With PBEsol on rescaled r2SCAN geometries, we obtain for an extra C atom in amorphous Al60Ti40 (in one cell, at the highest saddle of the easiest endless path, with nearby atoms Ti 1.97, Ti 1.97, Ti 2.00, Al 2.07 Å away, without zero-point energy) (remark: not checked against measurements; for H in metallic glasses such barriers are mostly above the measured ones; a learned potential made the glass) an activation energy of permeability per atom relative to diamond of 0.95 eV and a diffusion barrier of 2.18 eV.
With harmonic transition-state theory on r2SCAN+rVV10//rev-vdW-DF2, we obtain for the N-loss step CH3N* → CH3* + N* on the ScSi(010) slab (Sc/Si-terminated, bulk cell edges c < a < b) (remark: the same calculation in rev-vdW-DF2 missed its lab check on barriers) a log10 k_fwd (s⁻¹) at 200 °C of -2.8, a log10 k_fwd (s⁻¹) at 300 °C of 0.1, a log10 k_fwd (s⁻¹) at 400 °C of 2.2 and a base-10 logarithm of the per-site reverse rate constant in s⁻¹ at 300 °C and unit coverages of -5.8.
With HSE06 + one-dimensional multiphonon theory, we obtain for a nitrogen–boron defect pair (N_Ge–B_Ge) in diamond-cubic germanium (Fd-3m) (spin magnetic moments of 2 and 1 μB in charge states -2 and -3, respectively) (remark: one charge is never the lowest (negative U); the spin is unsure; a lower electronic state was found; it has rearranged away from the named sites; the pair isn't bound at some charges; from an extrapolated curve; such values missed their lab check badly, and real capture can be far faster) a σ_n(T = 300 K) for direct multiphonon capture of an electron at a defect of charge -2 of 5.3e-16 cm², a σ_n(T = 150 K) for direct multiphonon capture of an electron at a defect of charge -2 of 2.7e-16 cm², a σ_n(T = 450 K) for direct multiphonon capture of an electron at a defect of charge -2 of 6.5e-16 cm², an electron capture coefficient C_n at 300 K by direct multiphonon capture, initial charge state -2 of 1.3e-08 cm³/s and an activation energy of the electron capture cross-section near 300 K, charge state -2 of 0.02 eV.
Calculations on an ordered monolayer of the silanetriol C4H12O3Si (O-H* + R-Si(OH)3 → O-Si(OH)2R* + H2O, R = butyl) on Si(111), with one OH on each top Si atom with BEEF-vdW on rev-vdW-DF2 geometries (remark: this kind of calculation missed its lab check; the silanes aren't cross-linked) yield an energetically most favourable coverage on a per-molecule basis, of 3.13 and 3.91 of 3.13 molecules/nm².